As2Se2S [C2/m] by r2SCAN+rVV10 -> maximum directional lattice thermal conductivity at room temperature from the Boltzmann transport equation with r2SCAN 2.76 W/(m·K)
Ca2BiScO6 [P2_1/c] by AMSET without the carriers' screening of phonons (r2SCAN's bands fitted to HSE06's, with spin-orbit coupling) -> AMSET electron drift mobility at T = 900 K 3 cm2/V·s, maximum n-type power factor at 900 K (AMSET) 3.6 μW/(cm K²), n-type Seebeck coefficient S (10¹⁹ cm⁻³, 900 K, AMSET) -439 uV/K, peak n-type ZT at 900 K with an assumed lattice thermal conductivity 0.26, electron mobility μ_e at 900 K along the second-highest-mobility axis (AMSET) 3 cm2/V·s, intrinsic electron–polar-phonon scattering rate at 900 K 684.3 per ps
Sr2Al [C2/m] by DFT (r2SCAN) -> signed spin polarisation of the current (majority +, minority −) 0.00 %, minimum plasma frequency over all directions 1.90 eV, ħω_p (largest principal component) 2.60 eV, electron mean free path–resistivity product λρ_0 32.5 10⁻¹⁶ Ω m², resistivity × electron MFP, best axis 25.6 10⁻¹⁶ Ω m², resistivity times electron mean free path along the axis where the product is largest 41.4 10⁻¹⁶ Ω m²
Mg3MoN4 [Pmn21] by r2SCAN+rVV10 -> G-modulus 59 GPa, Young's modulus (Y) 153 GPa
ScAl3N4 [Cm] by DFT (r2SCAN) -> density 3.33 g/cm3, energy above the lowest-energy combination of other phases 157 meV atom⁻¹, cohesive energy 5.86 eV per atom
Ti3SnO8 [P2/m] by DFT (r2SCAN) -> density 4.99 g/cm3, energy above the lowest-energy combination of other phases 26 meV atom⁻¹, cohesive energy 6.27 eV per atom
La7Pb3O2 [Cmmm] by DFT (r2SCAN) -> density 8.22 g/cm3, energy above the lowest-energy combination of other phases 66 meV atom⁻¹, cohesive energy 4.94 eV per atom, density of states at the Fermi level 0.72 per eV per atom
Sr3Hf2O7 [Ccce] by r2SCAN+rVV10 -> net magnetization 0.00 μB/atom